Calculated properties

| Formula | System | Method | Remark | Result |
|---|---|---|---|---|
| a 2-atom Ni cluster on α-cristobalite SiO2(101) with 2.4 OSiMe3 and 2.4 OH per nm² | lowest form found, unreacted with the surface | DFT (PBEsol) | the same calculation in r2SCAN+rVV10 missed its lab check; an atom lies within the surface; rests on an intact structure that is metastable against reacting with the surface | energy per atom relative to the bulk metal 3.20 eV; E_b/n relative to isolated gas-phase atoms (positive = bound) 2.26 eV |
| clean α-MoO3(010) surface with an adsorbed Co_2 cluster | lowest-energy geometry found, no chemical reaction with the support | DFT (PBEsol) | the same calculation in r2SCAN+rVV10 missed its lab check; may include a change of the surface itself; an atom lies within the surface; a cluster changed between flat and heaped in this method; the flat form isn't level | energy per atom relative to the bulk metal 1.14 eV; E_b/n relative to isolated gas-phase atoms (positive = bound) 4.68 eV |
| a 4-atom Rh cluster on hydroxylated monoclinic HfO2(-111), with 2.3 terminal OH and 2.3 bridging OH per nm² | lowest form found, unreacted with the surface | rev-vdW-DF2 | the same calculation in r2SCAN+rVV10 missed its lab check; rests on an intact structure that is metastable against reacting with the surface | energy per atom relative to the bulk metal 2.28 eV; E_b/n relative to isolated gas-phase atoms (positive = bound) 3.83 eV; fragmentation energy, N → 2 + 2 atoms, both fragments adsorbed 2.28 eV |
| rhodium cluster (n = 3) on a bare monoclinic-phase ZrO2(-111) substrate | lowest-energy geometry found, no chemical reaction with the support | r²SCAN+rVV10 | this method missed its lab check | energy per atom relative to the bulk metal 2.29 eV; E_b/n relative to isolated gas-phase atoms (positive = bound) 3.50 eV |